DFT results

Task: estimate the r²SCAN+D3(BJ) result for Al7SnSe6S2 (Cm) (far pair).
Answer: minimum Sn–Sn separation 4.152 Å